Cr2S3 in R-3c / r2SCAN / nearest neighbours (Cr–S) 2.39 Å
Li7NpS6 in R3 / r2SCAN / site moments (Np) 2.34 μB